Calculated properties

compound  theory  remark  Ea from the adsorbed reactant [eV]
the reaction CH2N(CH2)NH2* → CH2NCH2* + NH2* on Ir(111)  optB88-vdW//rev-vdW-DF2  the same calculation in rev-vdW-DF2 missed its lab check  1.11